Computed values

We ran r2SCAN meta-GGA on NiGeSe [Pca21] and found that its formation energy from the elements is -0.30 eV atom⁻¹.
We ran HSE06 hybrid DFT on NiMo2O7 [P-1] and found that its volume per atom is 11.8 Å³ per atom.